Computed values

According to HSE06, the Nb_Hf–Si_Hf center in m-hafnium oxide (spin-polarized, total moment 2 μB at charge state -1 and 1 μB at charge state -2, not the lowest-energy structure but a metastable one at charge state -2) has a mass-weighted atomic displacement between the relaxed -1 and -2 charge states of 2.45 amu^½ Å and a largest single-atom relaxation between charge states -1 and -2 of 0.13 Å.

At the CCSD(T) with measured sublimation enthalpies and rev-vdW-DF2's formation energy of the solid level, the reaction 1/2 [RuCl2(CO)3]2(g) + 3 [Al(CH3)2Cl]2(g) → RuAl2(s) + 4 Al(CH3)Cl2(g) + 3 CO(g) + 8 CH3(g) shows a heat of reaction at 298 K (ΔH) of 15.78 eV.

According to HSE06 on r2SCAN geometries, a Zn atom (bonded to 4 O at 2.00 to 2.07 Å) in a-InGaZnO (In:Ga:Zn = 3:1:1) (pristine structure from quench run 5) (remark: such values missed their lab check; a learned potential made the glass) has a ⁶⁷Zn quadrupolar coupling constant C_Q of 9.5 MHz.

According to RPBE, Zn substituting for Ir at the Σ3 (111)[1-10] symmetric tilt grain boundary in IrAl with the CsCl structure (Γ = 1/0.62 atoms/nm²) (remark: not checked against measurements; the fracture surfaces are metastable) has a Rice-Wang change in work of separation per solute atom, solute at its most stable site on either fracture surface (negative if embrittling) of -1.53 eV.

According to r2SCAN, a Ga atom (bonded to 4 O; 3.65 Å from the defect) at an O vacancy (charge +2; the missing O was bonded to 2 In and 1 Ga; nearest metals Ga at 2.3 Å, In at 2.5 Å, Zn at 2.6 Å, In at 2.9 Å and Zn at 3.2 Å) in melt-quenched amorphous InGaZnO4 (quench rate 3 K/ps) (remark: not checked against measurements; a learned potential made the glass; includes a lasting rearrangement of the glass; without the cell's charged background, about 0.2 eV higher per unit of positive charge; with the core hole its sign may differ) has a Ga 1s binding energy shift in the initial-state approximation, relative to the Ga mean in the pristine film of 0.29 eV and a Ga 1s binding energy shift without final-state effects, relative to the same atom in the absence of the defect of 0.14 eV.

At the DD-PBE0 on HSE06 geometries level, the Mg_Si defect in 3C-silicon carbide (F-43m) (3C polytype, charge -1, spin 1/2, about C3v symmetry, nucleus: Mg with 4 C at 2.06 to 2.20 Å, part of the defect, 2.2 Å from the atom with the most spin) (remark: the isotropic part lacks core polarization) shows an isotropic hyperfine constant a(²⁵Mg) of 6.16 MHz and an anisotropic ²⁵Mg hyperfine coupling constant b (A∥ = a + 2b) of -3.14 MHz.

At the HSE06-D3(BJ)//r2SCAN+rVV10 level, the etch step *Al + *NH2 + HF(g) + NH3(g) → *Al-F + NH3(g) + NH3(g) (HF turning NH2 into NH3, with NH3 as the proton's relay) on NH2/H-terminated AlN(10-10) (one NH2 per surface Al, one H per surface N) (computational cell spanning 0.93 nm² in the surface plane) shows a calculated thin-slab energy gap before the reaction step, taking surface states into account of 4.92 eV, a position of the slab's highest filled level prior to reaction, with the vacuum level set to zero of -5.92 eV, a vacuum-aligned LUMO level of the starting slab of -1.00 eV, a calculated HOMO–LUMO gap of the thin slab after the step (including surface states, any gaseous product removed) of 4.92 eV, a highest occupied eigenvalue of the reacted slab, referenced to the vacuum level, with no gas-phase products present of -6.23 eV and a lowest unoccupied energy level of the slab relative to vacuum after the reaction step and removal of any gaseous product of -1.31 eV.

At the r2SCAN level, an O atom (bonded to 3 In; 3.64 Å from the defect) at an O vacancy (charge 0; the missing O was bonded to 2 In and 1 Ga; nearest metals In at 1.7 Å, In at 1.9 Å, Ga at 2.0 Å, In at 3.6 Å and In at 3.8 Å) in indium gallium oxide (amorphous, 2 In per 1 Ga) (remark: not checked against measurements; a learned potential made the glass; with the core hole its sign may differ) shows an O 1s binding energy shift in the initial-state approximation, relative to the O mean in the pristine film of -0.10 eV and an O 1s binding energy shift without final-state effects, relative to the same atom in the absence of the defect of 0.05 eV.